{"compound": "DyAl2PBr6", "space_group": "Ccce", "method": "r2SCAN+rVV10", "volume [Å³ per atom]": 32.0}
{"compound": "Y2Ge3N4", "space_group": "P-42_1m", "method": "HSE06", "volume [Å³ per atom]": 15.2}
{"compound": "AlTiN", "space_group": "P-3m1", "method": "r2SCAN", "volume [Å³ per atom]": 11.7}
{"compound": "MgB12H9", "space_group": "C2/m", "method": "r2SCAN", "volume [Å³ per atom]": 9.1}
{"compound": "ScSbSe2", "space_group": "Pm", "method": "r2SCAN+rVV10", "volume [Å³ per atom]": 26.7}
{"compound": "Ag2HfSiO5", "space_group": "Pnma", "method": "r2SCAN", "volume [Å³ per atom]": 12.6}
{"compound": "Sr3BiN", "space_group": "P6_3/mmc", "method": "r2SCAN", "volume [Å³ per atom]": 28.9}
{"compound": "La2Co2S5", "space_group": "Pnma", "method": "HSE06+D3", "volume [Å³ per atom]": 20.5}
{"compound": "Rh2WO6", "space_group": "P-31m", "method": "r2SCANh", "volume [Å³ per atom]": 10.3}
{"compound": "TlLaCu6O8", "space_group": "Fm-3m", "method": "r2SCAN+U", "volume [Å³ per atom]": 13.2}
{"compound": "Sr2FeAuS4", "space_group": "P-1", "method": "r2SCAN", "volume [Å³ per atom]": 27.2}
{"compound": "Ca2PN3", "space_group": "Cmce", "method": "r2SCAN", "volume [Å³ per atom]": 12.5}
{"compound": "FrNdCdPo2Te", "space_group": "Cmcm", "method": "r2SCAN+rVV10", "volume [Å³ per atom]": 40.1}
{"compound": "Ga2Sn2O5", "space_group": "C2", "method": "r2SCAN+rVV10", "volume [Å³ per atom]": 14.9}
{"compound": "Cu16Be3Al2", "space_group": "Fm-3m", "method": "r2SCAN", "volume [Å³ per atom]": 11.4}
{"compound": "Hf4NbC5", "space_group": "R-3m", "method": "r2SCAN", "volume [Å³ per atom]": 12.2}
{"compound": "Ti3Nb2Sb", "space_group": "P3c1", "method": "r2SCAN", "volume [Å³ per atom]": 17.9}
{"compound": "Hg3(SO4)S2", "space_group": "Cmc2_1", "method": "r2SCAN+rVV10", "volume [Å³ per atom]": 18.0}
{"compound": "AlGe3N5", "space_group": "Cc", "method": "r2SCAN", "volume [Å³ per atom]": 13.0}
{"compound": "NbMn2Ga5", "space_group": "P4/mmm", "method": "r2SCAN", "volume [Å³ per atom]": 14.7}
{"compound": "In5C3", "space_group": "Pma2", "method": "r2SCAN", "volume [Å³ per atom]": 20.3}
{"compound": "YIn2N3", "space_group": "P3m1", "method": "r2SCAN", "volume [Å³ per atom]": 15.2}
{"compound": "Hf5Zn4", "space_group": "I4/mmm", "method": "r2SCAN", "volume [Å³ per atom]": 18.3}
{"compound": "MnTi3Se6S2", "space_group": "C2/m", "method": "r2SCAN+rVV10", "volume [Å³ per atom]": 21.1}
{"compound": "Zn2SeS", "space_group": "P-42c", "method": "r2SCAN+rVV10", "volume [Å³ per atom]": 20.8}
{"compound": "Ca2RuH6", "space_group": "Fm-3m", "method": "r2SCAN", "volume [Å³ per atom]": 10.3}
{"compound": "Ti3MoC4", "space_group": "R-3m", "method": "r2SCAN", "volume [Å³ per atom]": 10.2}
{"compound": "MgB12H12", "space_group": "R-3", "method": "r2SCAN", "volume [Å³ per atom]": 9.5}
{"compound": "NiAl3Ge", "space_group": "R3m", "method": "r2SCAN", "volume [Å³ per atom]": 16.5}
{"compound": "YCu5O4", "space_group": "P2/c", "method": "r2SCAN+rVV10", "volume [Å³ per atom]": 13.4}
{"compound": "CoSnO4", "space_group": "P2_1/c", "method": "r2SCAN+U+rVV10", "volume [Å³ per atom]": 10.2}
{"compound": "Ba5CuC2O2", "space_group": "Pm", "method": "r2SCAN+rVV10", "volume [Å³ per atom]": 28.6}